Computed values

| Compound | Symmetry | Functional | Remark | ω_max(Γ) [cm-1] |
|---|---|---|---|---|
| TaPd2 | I4/mmm | MACE-MPA-0 (machine-learned potential) | without LO-TO splitting | 209 |